Computed values

CH$_{5}$SeSBr$_{3}$ (space group P1, triclinic) / r2SCAN+rVV10 / mean electron mass: 0.21 electron masses